First-principles data

hafnium disulfide [#166] was studied in r2SCAN+rVV10 and r2SCAN, where its ν of the strongest IR band equals 156 cm-1, its highest infrared intensity among the vibrational modes equals 1757 km/mol, its summed IR intensity ΣI_IR equals 1834 km/mol and its max. polar LO freq. equals 328 cm-1.

C<sub>8</sub>H<sub>6</sub>CdCl<sub>2</sub>N<sub>4</sub> [#63] was studied in r2SCAN+rVV10 and r2SCAN, where its ν of the strongest IR band equals 202 cm-1, its highest infrared intensity among the vibrational modes equals 134 km/mol, its summed IR intensity ΣI_IR equals 1508 km/mol and its max. polar LO freq. equals 3231 cm-1.